Computed values

DFT (r2SCAN) run on Ga₂NP in Cm, No. 8 finished: unit-cell parameter a = 18.21 Å, b lattice parameter = 3.510 Å, c lattice constant = 5.781 Å
hybrid DFT (HSE06) run on Ba2UCoO6 in Fm-3m finished: formation energy from the elements = -2.78 eV per atom
GAM run on lead tin selenide (Pb₃Sn₂Se₅) in Immm, No. 71, (100) slab, 8.5 Å film finished: ionisation energy = 4.35 eV
DFT (r2SCAN) run on A15 V₃Sn, Cr_Sn, 1 in 8 finished: unit-cell parameter a = 4.905 Å, average bond length at the dopant site (12 nearest neighbors) = 2.629 Å, per-atom volume change ΔV/V_0 = -1.791 %
hybrid DFT (HSE06) run on GaAlBN₃ in Cc, No. 9, Al_N (q = 0) (site 1 of 3), 36-atom cell finished: theoretical maximum gap around the Fermi energy = 1.714 eV, theoretical E_LUMO − E_HOMO = 1.312 eV
MS0 run on cadmium mercury magnesium oxide (CdHg₃Mg₂O₆) in P1, No. 1 finished: theoretical bandgap = 0.17 eV
PBEsol+DMFT run on TiFeIrGa intermetallic in F-43m, No. 216, (110) slab, 8.4 Å film finished: theoretical bandgap = 0.00 eV
DFT (r2SCAN) run on Zr₄InSiC₂ in P-6m2, No. 187, Cᵢ (q = 0), 32-atom cell finished: maximum change in position of a host atom = 0.061 Å
DFT (PBEsol) run on Sr2HfPt4Ge3 in C222 finished: density of states within about 0.4 eV of the Fermi energy = 0.585 states/eV per atom
hybrid DFT (HSE06) run on C40 CrSi2 in P6222, Re substituting for Si, 1 in 18 (remark: doubtful: the cell isn't fully relaxed) finished: theoretical E_LUMO − E_HOMO = 0.000 eV
rev-vdW-DF2 run on LaIr2B2C in I4/mmm, (100) surface, 9.6 Å film (remark: doubtful: it includes the strain energy of another functional's geometry) finished: γ_surf = 2.28 J m-2
HSE03 run on La2Sb in P4/nmm, (101) surface, 4.1 Å film finished: workfunction = 2.67 eV
DFT (LDA) run on wolframite-type magnesium tungstate in P2/c, No. 13, Ir_W, 1 in 8 (remark: doubtful: it includes the strain energy of another functional's geometry) finished: energy of substitution = 7.41 eV
DFT (r2SCAN) run on CaCu2O4 in I41/a, Au substituting for Cu, 1 in 8 finished: unit-cell parameter a = 5.754 Å, c lattice constant = 9.523 Å, average bond length at the dopant site (4 nearest neighbors) = 1.986 Å, per-atom volume change ΔV/V_0 = 2.335 %
SG4 run on CuInHfO4 in Pmc21 finished: density of states within about 0.4 eV of the Fermi energy = 0.198 states/eV per atom
DFT (PBEsol) run on barium gold germanide (BaAuGe₂) in Cmcm, No. 63, (001) slab, 11.2 Å film finished: density of states within about 0.2 eV of the Fermi energy = 0.525 states/eV per atom